{"compound": "cubic Ba2CaNbO6", "space_group": "Fm-3m", "method": "r2SCAN", "volume magnetization μ_0M [T]": 0.076, "spin polarization at E_F [%]": -100}
{"compound": "hexagonal RbCr3F9", "space_group": "P6/mmm", "method": "r²SCAN+U", "volume magnetization μ_0M [T]": 0.63, "spin polarization at E_F [%]": 100}